Within r2SCAN, SnSi₃ [No. 6] is found to have a cell parameter a of 7.032 Å, a cell length b of 4.006 Å and a lattice constant c of 9.925 Å. Within HSE06, Cu₂HfS₃ [No. 11] is found to have a cell parameter a of 6.271 Å, a cell length b of 3.692 Å, a lattice constant c of 10.21 Å, a density ρ of 5.664 g/cm3, an avg. NN distance rNN of 2.322 Å and a lattice parameter β (conventional cell) of 94.57 deg. Ni substituting for Pt (site 5 of 6) in Pt6Pd4Si5 [C2] (1 in 12) was studied in r2SCAN, where its cell parameter a equals 5.582 Å, its cell length b equals 29.33 Å, its lattice constant c equals 3.946 Å, its mean dopant-site bond length (CN = 4) equals 2.382 Å and its lattice volume change on a per-atom basis equals -1.004 %. Measurements on TiAl (tetragonal P4/mmm) find a = 2.831, c = 4.067 Å (phase in multiphase Ta-doped Ti-Al alloy, XRD Rietveld refinement). gamma titanium monoaluminide was studied in PBEsol, where its cell parameter a equals 2.796 Å and its lattice constant c equals 4.037 Å.